Within LDA, monoclinic Pd2PtCo3O6 (palladium platinum cobalt oxide) (No. 12) is found to have a D_calc of 9.591 g/cm³, a mean nearest-neighbor separation of 1.894 Å, a lattice constant a of 4.826 Å, a b lattice parameter of 8.359 Å, a unit-cell edge length c of 6.061 Å and a β angle of the conventional unit cell of 105.4 degrees.
Within PBEsol, CdZnSi2O6 (R3) is found to have a calculated largest gap near EF of 2.999 eV and a calculated energy gap between occupied and unoccupied states of 2.999 eV.
Within LDA, HfTiN2 (P4/mmm) is found to have a formation enthalpy of -2.15 eV per atom.
SrCaTi2O6 (I-42m) was studied in SevenNet-0 (machine-learned potential) (remark: doubtful: the cell and its end members may not have kept one structure), where its enthalpy of mixing ΔH_mix from the I4/mcm end members SrTiO3 and CaTiO3 equals 6.609 meV atom⁻¹.
orthorhombic ZrTiSi2 (zirconium titanium silicide) (No. 31) was studied in WC (remark: doubtful: it includes the strain energy of another functional's geometry), where its formation enthalpy equals -0.91 eV per atom.
Within PBE, a (110)-oriented surface of B2 CoFe (No. 221) (slab thickness = 7.9 Å) is found to have a work function of 4.57 eV.
A (100)-oriented surface of tetragonal CaFe2PAs (No. 107) (slab thickness = 5.8 Å) was studied in PBEsol (remark: doubtful), where its density of states within about 0.2 eV of the Fermi energy equals 0.946 states/eV per atom.
Within LDA, a (100)-oriented surface of monoclinic Sc3AlIn2N6 (scandium aluminum indium nitride) (No. 12) (slab thickness = 14.1 Å) is found to have a surface energy of 2.15 J/m².
Within PBE, a (001)-oriented surface of PbCl2-type BaI2 (slab thickness = 10.8 Å) is found to have an ionization energy of 6.62 eV.
A neutral Rh monovacancy in cubic Laves phase YRh2 (24-atom simulation cell, Rh-rich chemical potentials) was studied in PET-OMat-S (machine-learned potential), where its defect formation enthalpy ΔHf equals 2.18 eV.
A (100)-oriented surface of orthorhombic Cs3Rb3Cl3IBr2 (No. 35) (slab thickness = 8.7 Å) was studied in r2SCAN (remark: doubtful: it includes the strain energy of another functional's geometry), where its surface energy equals 0.16 J/m².
TiP-type HfP was studied in r2SCAN, where its lattice constant a equals 3.664 Å and its unit-cell edge length c equals 12.36 Å. In the lab, it shows a = 3.65, c = 12.38 Å (TiAs type, 298 K).